According to r2SCAN meta-GGA, the V(Ba)^{×} defect in BaPdGe3 (barium palladium germanide) (space group I4mm) (Ba-rich regime) has a formation energy E_f of 3.81 eV.
At the r2SCAN meta-GGA level, the V(B)^{×} defect in CuAl2-type Mo2B (B-rich regime) (remark: Another defect let the crystal relax to a form that is 6 meV per atom lower, so the crystal may be unstable, though in a metal so small a gain may come from the sampling of k-points) shows a formation energy E_f of 2.23 eV.